DFT results

At the r2SCAN+D3(BJ) level, Bi₂PTi₆(101̄0) surface (space group P6̄2m) (12.5 Å slab) shows a surface energy of 1.5 J m-2.

According to GFN1-xTB (tight binding), SSeW (space group C2/m) (remark: doubtful: it includes the strain energy of another functional's geometry) has an energy relative to the composition-weighted average of WSe₂ and WS₂ in their P63/mmc forms of -19.91 meV/atom.

At the DFT (r2SCAN) level, manganese replacing tin in AgCu₂Se₄Sn (space group I4̄2m) (1/4 substitution) shows a density of states within about 0.4 eV of the Fermi energy of 0.553 states/eV per atom, a near-E_F spin polarization of 9.21 %, a net spin magnetization integrated over the cell of 2.293 μ_B and a maximum atom-resolved spin moment of 3.926 μ_B.

At the DFT (r2SCAN) level, Ir substituting for Pt (next to 2 Ag and 10 Pt) in Pt13Ag3 (space group P-6m2) (1 in 26) shows a ΔE_sub of 0.5 eV.

According to r2SCAN+rVV10, ordered WTe₀.₇₅S₁.₂₅ (space group Cm) has a B_0 of 49 GPa.

In the lab, CS3Tl2 (phase not stated) shows a formation enthalpy of -87.9 kJ/mol (298 K). At the DFT (r2SCAN) level, CS₃Tl₂ (space group C2/c) shows an E_f of -0.2 eV/atom.

According to DFT (PBEsol), CoPd₃Zn₄ (space group P4/mmm) has a cell volume per atom of 13 Å³/atom.

At the r2SCAN+D3(BJ) level, the (001) surface of Cu3Nb2O8 (space group P-1) (5.8 Å film) (remark: not the ground state) shows a maximum atom-resolved spin moment of 0.669 μ_B.

At the PET-MAD-S 1.6 (machine-learned potential) level, the (110) surface of Ir2AuZn3 (space group P4/mmm) (6.5 Å film) shows a surface energy of 1.6 J m-2.

According to rev-vdW-DF2, ordered BiSe₀.₅S₁.₅ (space group Cm) has a directionally averaged hole effective mass (harmonic mean) of 0.322 m_0 and an energy relative to the composition-weighted average of BiSe₂ and BiS₂ in their C2/m forms of 2.955 meV/atom.

According to TASK, MoTe₂ (space group P6̄m2) has a directionally averaged hole effective mass (harmonic mean) of 1.569 m_0.

At the DFT (PBEsol) level, Ni₃Sr₂(101̄0) surface (space group P3̄m1) (3.5 Å slab) shows a density of states within about 0.2 eV of the Fermi energy of 1.084 states/eV per atom, a near-E_F spin polarization of -32.23 % and a maximum atom-resolved spin moment of 0.453 μ_B.

According to r2SCAN+SOC, the (110) surface of SrMgLaIn (space group P4mm) (11.1 Å film) has a density of states within about 0.2 eV of the Fermi energy of 0.916 states/eV per atom.

At the DFT (PBEsol) level, a neutral Si vacancy in Sc3Cu4Si2 (space group P-62m) (27-atom cell, from the pure elements) shows an E_form of 2.5 eV.

According to PET-OMat-S (machine-learned potential), AgAl₃Ge₂Y₃(101̄0) surface (space group P6̄2m) (18.1 Å slab) has a surface energy of 1.0 J m-2.

According to MACE-MPA-0 (machine-learned potential), Ag₂AsCs₃PRb (space group Pm) has a shear sound speed (polycrystalline) of 1.254 km s⁻¹ and a θ_D from the mean sound velocity of 126.9 K.

According to MACE-MPA-0 (machine-learned potential), gallium replacing niobium in fergusonite NbO₄Y (space group C2/c) (1/4 substitution) has a ΔE_sub of 6.8 eV.

According to r2SCAN+rVV10, a neutral boron interstitial in CaGa₂GePd (space group I4mm) (calculated in a cell of 25 atoms) has a density of states within about 0.4 eV of the Fermi energy of 0.230 states/eV per atom.

At the DFT (r2SCAN) level, CsLaTe₂ (space group R3̄m) shows a cell volume per atom of 44 Å³/atom.

At the DFT (PBEsol) level, ordered W₀.₅Mo₀.₅ (space group P4/nmm) shows a density of states within about 0.4 eV of the Fermi energy of 0.583 states/eV per atom.

At the r2SCAN+rVV10 level, Cr substituting for W (3-fold site) in Nb2WAlC2 (space group P3m1) (1 in 8) (remark: doubtful: the cells may differ in a second way, such as a distortion that only some of them made, so their differences needn't come from the stated change) shows a density of states within about 0.4 eV of the Fermi energy of 0.397 states/eV per atom.

At the DFT (PBEsol) level, Hg substituting for Al (12-fold site) in Au7Al5 (space group C2/m) (1 in 15) shows a ΔE_sub of 1.1 eV.

At the hybrid DFT (HSE06) level, Mo2W3Al (space group Cm) shows a B_0 of 265 GPa.

Measurements on bulk HfO2 (amorphous) find a band gap of 5.7 eV (electron energy loss spectroscopy). At the WC level, HfO₂(100) surface (space group C2/m) (5.2 Å slab) shows a theoretical E_g of 4.0 eV.

According to hybrid DFT (HSE06), HfZr2N (space group Cmc21) has a theoretical E_g of 0.0 eV.

At the DFT (PBEsol) level, the (001) surface of NbMo2 (space group I4/mmm) (14.3 Å film) shows a theoretical E_g of 0.0 eV.

According to DFT (PBEsol), As₂Au₂Pd₃Sn (space group Cm) has a mass density of 11.70 g/cm³, a mean NN distance of 2.577 Å, a unit cell dimension a of 15.27 Å, a cell parameter along the b axis of 3.397 Å, a lattice parameter c of 5.713 Å and a conventional-cell β of 109.8 °.

At the TM level, indium replacing cadmium (site 1 of 2) in Cd₂S₃SeZn₂ (space group R3m) (1/8 substitution) (remark: doubtful: it includes the strain energy of another functional's geometry) shows a ΔE_sub of 1.0 eV.

According to r2SCAN+D3(BJ)-ATM, IrRh₄ (space group I4/m) has a density of states within about 0.2 eV of the Fermi energy of 1.194 states/eV per atom.

According to DFT (PBEsol), a neutral Pt interstitial in Pt2AgTe3 (space group P-3m1) (36-atom cell) (remark: doubtful: the average over energy may be far from the value at the Fermi level itself, and can even change the other way) has a density of states within about 0.4 eV of the Fermi energy of 0.322 states/eV per atom.

According to hybrid DFT (HSE06), zinc replacing aluminum in Al₂Mo₅Ti (space group R3̄m) (1/8 substitution) has a density of states within about 0.4 eV of the Fermi energy of 0.869 states/eV per atom.

According to hybrid DFT (HSE06), Cs₂F₆NaTl (space group Fm3̄m) has a theoretical maximum bandgap in the neighbourhood of the Fermi energy of 5.660 eV and a theoretical gap between the highest occupied and lowest unoccupied levels of 5.660 eV.